We ran DFT-r2SCAN on GaRu₃Sc₂ in R3̄m, no. 166 and found that its colour CIELAB (L*) is 81, its colour CIELAB (a*) is 2, its colour CIELAB (b*) is 3 and its colour CIELAB (C*) is 4.
When Sn₂Al₃CuSc₃ in P6̄2m, no. 189 is calculated with DFT-r2SCAN, the colour CIELAB (L*) is 78, the colour CIELAB (a*) is 2, the colour CIELAB (b*) is 4 and the colour CIELAB (C*) is 4.